Simulation summary

| Compound | Symmetry | Case | Functional | Remark | Result |
|---|---|---|---|---|---|
| beta-N4Si3 | - | Pt at the Si position (PtSi) | DFT-r2SCAN | this charge state isn't settled | distance from the Pt atom to its nearest neighbour, N (charge 0) 1.89 Å; displacement of the Pt atom from the lattice site (charge 0) 0.42 Å; distance from the Pt atom to its nearest neighbour, N (charge -1) 1.98 Å; displacement of the Pt atom from the lattice site (charge -1) 0.41 Å; distance from the Pt atom to its nearest neighbour, N (charge -2) 2.00 Å; displacement of the Pt atom from the lattice site (charge -2) 0.41 Å |
| GaN | - | Pt at the Ga position (PtGa) | DD-RSH-CAM | - | distance from the Pt atom to its nearest neighbour, N (charge 0) 2.09 Å; displacement of the Pt atom from the lattice site (charge 0) 0.02 Å; distance from the Pt atom to its nearest neighbour, N (charge -1) 2.11 Å; displacement of the Pt atom from the lattice site (charge -1) 0.25 Å; distance from the Pt atom to its nearest neighbour, N (charge -2) 2.05 Å; displacement of the Pt atom from the lattice site (charge -2) 0.51 Å |
| AlN | - | Pt at the Al position (PtAl) | DD-RSH-CAM | - | distance from the Pt atom to its nearest neighbour, N (charge 0) 2.08 Å; displacement of the Pt atom from the lattice site (charge 0) 0.02 Å; distance from the Pt atom to its nearest neighbour, N (charge -1) 2.12 Å; displacement of the Pt atom from the lattice site (charge -1) 0.13 Å; distance from the Pt atom to its nearest neighbour, N (charge -2) 2.07 Å; displacement of the Pt atom from the lattice site (charge -2) 0.42 Å |
| GaAl7N8 | Cm | Pt on Al's site, an ordered alloy, on the 2a site with 4 N neighbours at a mean 1.90 Å | DD-RSH-CAM | - | distance from the Pt atom to its nearest neighbour, N (charge -3) 2.09 Å; displacement of the Pt atom from the lattice site (charge -3) 0.58 Å |